DFT results

At the r²SCAN + SOC level, Li2PbMgO4 [I-4m2, no. 119] shows a r2SCAN Eg w/ SOC of 1.82 eV.
At the r2SCAN level, Y2AlS [Cmcm, no. 63] shows a dNN(Al–Al) of 2.65 Å and a minimum Y–S interatomic distance of 2.71 Å.
At the r²SCAN+U level, TlMnF6 [P-1, no. 2] shows a net magnetization of 0.00 μB/atom.
At the r2SCAN level, Sr5Mg4In [P4/mmm, no. 123] shows an ε2 at 0.5 eV excluding the intraband (Drude) term of 56, an ε2 at 0.75 eV excluding the intraband (Drude) term of 19, an ε2 at 1 eV excluding the intraband (Drude) term of 13, an ε2 at 1.25 eV excluding the intraband (Drude) term of 13, an ε2 at 1.5 eV excluding the intraband (Drude) term of 11 and an ε2 at 2 eV excluding the intraband (Drude) term of 13.